Task: estimate the rev-vdW-DF2 result for the reaction AlH(N(CH3)3)* → AlH* + N(CH3)3* on Al/Ni-terminated NiAl(110) (remark: this method missed its lab check).
Answer: activation barrier from the adsorbed reactant 0.64 eV

Task: estimate the RPBE//rev-vdW-DF2 result for the surface dissociation step CH3C(CH2)CH2* + * → CH3C(CH)CH2* + H* on Al/Sc-terminated Al3Sc(111).
Answer: activation barrier from the adsorbed reactant 1.01 eV

Task: estimate the RPBE//rev-vdW-DF2 result for the elementary step SiH2Br* → SiH2* + Br* over the silicon-terminated (021) facet of C49-phase TiSi2 (axis convention a < c < b).
Answer: activation barrier from the adsorbed reactant 0.63 eV

Q: What does r²SCAN+rVV10//rev-vdW-DF2 give for the reaction Hf(N(CH3)2)(NH3)* → Hf(N(CH3)2)* + NH3* on Hf/N-terminated HfN(100) (remark: the same calculation in rev-vdW-DF2 missed its lab check; the program warned about an electronic state)?
A: The activation barrier from the adsorbed reactant is 0.95 eV.

Task: estimate the r²SCAN+rVV10//rev-vdW-DF2 result for isomerization of the cyclic adsorbate cyclo[C(CH)CH(O)CHCCCH]* to ring-opened CHCCHCCCHCHO* on Ru(10-11) (remark: the same calculation in rev-vdW-DF2 missed its lab check).
Answer: activation barrier from the adsorbed reactant 1.00 eV

Q: What does optB88-vdW//rev-vdW-DF2 give for MoO2(CH3)Cl* → MoO2Cl* + CH3* on Mo(321) (remark: the same calculation in rev-vdW-DF2 missed its lab check; the barrier may be too low, as DFT didn't follow the whole path)?
A: The activation barrier from the adsorbed reactant is 0.26 eV.

Q: What does RPBE//rev-vdW-DF2 give for Ta(CH3O)2* → Ta(CH3O)* + CH3O* on Al-terminated Al3Ta(110) (remark: the saddle has no imaginary mode on a rigid slab; an earlier saddle may be higher)?
A: The activation barrier from the adsorbed reactant is 0.75 eV.

Task: estimate the rev-vdW-DF2 result for dissociation of adsorbed SiH3Cl into SiH3* and Cl* on Si-terminated t-MoSi2(112) (tetragonal) (remark: this method missed its lab check).
Answer: activation barrier from the adsorbed reactant 0.34 eV and energy of the transition state relative to the gas-phase reactant 0.00 eV

Q: What does r²SCAN+rVV10//rev-vdW-DF2 give for the reaction CCHC* → CHC* + C* on Si-terminated HfSi(210) (axes b < c < a) (remark: the same calculation in rev-vdW-DF2 missed its lab check)?
A: The activation barrier from the adsorbed reactant is 2.08 eV.

Q: What does rev-vdW-DF2 give for the reaction BN* → B* + N* on Al/Ir-terminated IrAl(110) (remark: this method missed its lab check)?
A: The activation barrier from the adsorbed reactant is 1.66 eV.

Q: What does rev-vdW-DF2 give for the reaction AlH(CH3)2* → Al(CH3)2* + H* on Al-terminated Al3Ti(110) (remark: this method missed its lab check)?
A: The activation barrier from the adsorbed reactant is 0.39 eV and the energy of the transition state relative to the gas-phase reactant is -1.10 eV.

Q: What does rev-vdW-DF2 give for the formation of 2 CCC* from open-chain C6* on the Ir(211) slab (chain-C6: a chain of bare carbon atoms) (remark: this method missed its lab check; a much lower path may exist)?
A: The activation barrier from the adsorbed reactant is 1.96 eV.